oxygen interstitial near the heterointerface of an amorphous HfO₂ film on amorphous In₂O₃, 6.8 Å into the amorphous In2O3 from interface 1, bonded to 1 In + 2 O at charge +2, bonded to 4 In at charge -2 | hybrid DFT (HSE06) (remark: one site in one model; one charge is only metastable; the glass itself may hold the carrier; includes a wider rearrangement of the stack; the defect moves or rebonds away from this site; its depth differs with its charge; this method missed its lab check) | E(0/-2) − E_V, with E_V of amorphous In₂O₃: 2.17 eV | thermodynamic transition level (0/-2), energy below the conduction band minimum of amorphous In₂O₃: -0.13 eV | E(0/-2) − E_V, with E_V of amorphous HfO₂: 2.40 eV | thermodynamic transition level (0/-2), energy below the conduction band minimum of amorphous HfO₂: 3.15 eV